First-principles data

Task: estimate the LDA on r²SCAN+rVV10 geometries result for a free-standing (011) slab of nonpolar orthorhombic (Pbcn) HfO2 with 5 cation layers (indices in the a, b, c = 4.9, 5.7, 5.2 Å setting, adsorbate-free) (remark: not checked against measurements; it may have no barrier to the lower form; only metastable).
Answer: surface energy (mean of both faces) 1.99 J/m2, energy relative to the bulk monoclinic (P21/c) phase 1124.8 meV per cation and magnitude of the difference between its faces' vacuum levels 0.01 eV

Q: What does binary-encounter-Bethe (BEB) theory on Hartree-Fock orbitals with an ωB97M-V threshold give for gaseous CBrI (name: bromoiodomethylene) (remark: not checked against measurements)?
A: The electron-impact ionization rate coefficient (Maxwellian electrons, kT = 2 eV) is 4.7e-16 m³/s, the electron-impact ionization rate coefficient (Maxwellian electrons, kT = 3 eV) is 3.5e-15 m³/s, the electron-impact ionization rate coefficient (Maxwellian electrons, kT = 5 eV) is 2e-14 m³/s and the electron-impact ionization rate coefficient (Maxwellian electrons, kT = 10 eV) is 9e-14 m³/s.

Q: What does RPBE//rev-vdW-DF2 give for dissociation of adsorbed Ir(CH3C(O)CC(CH3)O) into Ir* and CH3C(O)CC(CH3)O* on Ir(211) (remark: this method puts whole depositions too far uphill)?
A: The reaction energy (each species adsorbed separately) is -0.65 eV.

Q: What does PBE0-D3(BJ)//ωB97X-D3(BJ) give for the gas-phase dissociative electron attachment e⁻ + GeCp(OH) → GeCp⁻ (rearranged) + OH (remark: not checked against measurements)?
A: The thermochemical threshold energy at 0 K is 3.53 eV.

Q: What does ωB97M-V//ωB97X-D3(BJ) give for the gas-phase ion-pair formation e⁻ + CoCp(CO)2 → CoCp(CO)⁻ + CO⁺ + e⁻ (remark: not checked against measurements; the double hybrid and the other functionals disagree; spin-contaminated)?
A: The thermochemical threshold energy at 0 K is 14.49 eV.

Task: estimate the LAK on r²SCAN geometries result for an O atom (bonded to 2 In, 1 Ga and 1 Zn; 3.04 Å from the defect) at an O vacancy holding one H (charge +1; as H on metal; the missing O was bonded to 1 Ga and 2 Zn; nearest metals Ga at 1.7 Å, Zn at 2.0 Å, Ga at 3.0 Å, Zn at 3.1 Å and Ga at 3.7 Å) in reduced-density amorphous InGaZnO4 (ρ = 5.53 g cm⁻³) (remark: such values missed their lab check; a learned potential made the glass; the sign means little, as η is near 1).
Answer: quadrupole coupling C_Q of ¹⁷O -3.56 MHz

Q: What does r²SCAN+rVV10//rev-vdW-DF2 give for CH4* → CH3* + H* on Mo(110) at a CH3 precoverage of 7.1 nm⁻² (simulation cell of 1.12 nm² in the surface plane) (remark: the same calculation in rev-vdW-DF2 missed its lab check on clean surfaces' barriers; the layer rearranges into a higher form than its reference, and a lower one may exist)?
A: The activation barrier from the adsorbed reactant is 1.16 eV, the reverse activation barrier from the separately adsorbed products is 1.16 eV, the energy of the transition state relative to the gas-phase reactant is 1.01 eV and the energy of the transition state less that on the clean surface, both relative to the gas is 0.52 eV.

Task: estimate the LAK on r²SCAN geometries result for a Ga atom (bonded to 4 O; 3.46 Å from the defect) at an O vacancy (charge +2; the missing O was bonded to 2 In and 1 Ga; nearest metals In at 2.2 Å, In at 2.2 Å, Ga at 2.3 Å, Ga at 3.5 Å and Ga at 3.5 Å) in amorphous In-Ga mixed oxide with a molar In-to-Ga ratio of 1:1 (remark: such values missed their lab check; a learned potential made the glass).
Answer: quadrupole coupling C_Q of ⁷¹Ga 17.5 MHz

Q: What does PBEsol on HSE06 geometries give for a Mg substitutional on Al in α-Al2O3 (charge +1, spin 1, about C1 symmetry, nucleus: Mg with 6 O at 1.94 to 2.36 Å, part of the defect, 2.36 Å from the atom with the most spin)?
A: The quadrupole coupling eQVzz/h of ²⁵Mg is 9.68 MHz and the net spin on the atom (in its Voronoi cell) is 0.006 electrons.

Task: estimate the ωB97M-V//ωB97X-D3(BJ) result for the gas-phase dissociation TiCpF2⁻ → TiF2 + Cp⁻ (remark: not checked against measurements; a ground state's spin is unsure).
Answer: dissociation energy at 0 K 2.93 eV

Q: What does RPBE//rev-vdW-DF2 give for the reaction Ru(C6H6)(chd)(g) → Ru(s) + chd(g) + C6H6(g) (chd: 1,3-cyclohexadiene) (remark: this method missed its lab check, putting depositions too far uphill)?
A: The electronic reaction energy is -1.07 eV, the reaction free energy with each gas at 1 bar (200 °C) is -1.87 eV, the reaction free energy with each gas at 1 bar (300 °C) is -2.03 eV and the reaction free energy with each gas at 1 bar (400 °C) is -2.18 eV.

Q: What does transition-state theory on rev-vdW-DF2//r²SCAN+rVV10 give for MoO2Br2 adsorbed on a full inhibitor layer of acetylacetone (enol) (bound by Hacac → C5H7O2* + ½ H2; 3.4 per nm²) on clean TiN(100) (lateral cell area: 1.78 nm²) (remark: not checked against measurements; its electronic state is in doubt; the adsorbed precursor is ionized, so this holds only at about one per cell; with estimated vibrations)?
A: The Arrhenius activation energy of molecular desorption (400 °C) is 0.77 eV, the log10 of the rate constant of molecular desorption in s⁻¹ (250 °C) is 9.5, the log10 of the rate constant of molecular desorption in s⁻¹ (400 °C) is 11.2 and the log10 of the rate constant of molecular desorption in s⁻¹ (550 °C) is 12.2.

Task: estimate the RPBE//rev-vdW-DF2 result for Mo(CO)3 on Si-terminated Mo3Si(110) (remark: the same calculation in rev-vdW-DF2 missed its lab check).
Answer: formation energy (against Mo(s), CH4(g), H2O(g) and H2(g)) 4.83 eV

Task: estimate the r²SCAN on HSE06 geometries result for P on Si's site in Si2N2O (space group Cmc21) (charge 0, spin 1/2, about C1 symmetry, nucleus: O with 1 Si at 1.65 Å and 1 P at 1.69 Å, 1.69 Å from the atom with the most spin) (remark: this charge is never the stable one).
Answer: quadrupole coupling eQVzz/h of ¹⁷O -5.73 MHz and net spin on the atom (in its Voronoi cell) 0.167 electrons

Task: estimate the HSE06 ΔSCF on r²SCAN geometries result for a Zn atom (neighbours O at 1.98, 2.00 and 2.05 Å; H at 1.62 Å; nearest metal Zn at 3.00 Å; 1.62 Å from the defect) at an O vacancy holding one H (charge -1; as H on metal; the missing O was bonded to 1 Ga and 2 Zn; nearest metals Ga at 1.5 Å, Zn at 1.7 Å, Zn at 1.8 Å, Zn at 2.7 Å and Ga at 3.3 Å) in amorphous In-Ga-Zn oxide (In:Ga:Zn = 1:3:6) (remark: not checked against measurements; a learned potential made the glass; metals trap two of the electrons, and in HSE06 such forms are almost never as stable as charge +1; without the cell's charged background, about 0.2 eV higher per unit of positive charge).
Answer: core-level Zn 2p binding-energy shift (relative to its element's mean in the defect-free film) -0.03 eV

Task: estimate the HSE06 on r²SCAN+rVV10 geometries result for the wurtzite polymorph of GaN (stress-free, uniform polarization reversal through the layered hexagonal structure).
Answer: calculated band gap (at the transition state) 2.75 eV